{"compound": "BaLaIrO6", "space_group": "P312, #149", "method": "DFT (r2SCAN)", "spin wave stiffness [meV Å²]": 215, "exchange stiffness [pJ/m]": 1.1}
{"compound": "hexagonal MoSe2(0001) covered by orthorhombic BaTiO3(100)", "method": "r2SCAN+rVV10", "interface dipole [eV]": 0.34}
{"compound": "ScCoIr", "space_group": "Imma, #74", "method": "r2SCAN with spin–orbit coupling", "orbital moments (spins along c, Sc) [μB]": -0.030, "orbital moments (spins along c, Ir) [μB]": 0.044, "orbital moments (spins along a, Sc) [μB]": -0.014, "orbital moments (spins along a, Co) [μB]": 0.113, "orbital moments (spins along a, Ir) [μB]": 0.052}
{"compound": "Sr5MgZn2", "space_group": "I4/mcm", "method": "DFT (r2SCAN)", "nearest neighbours (Zn–Zn) [Å]": 2.69, "nearest neighbours (Sr–Zn) [Å]": 3.36, "nearest neighbours (Sr–Mg) [Å]": 3.70}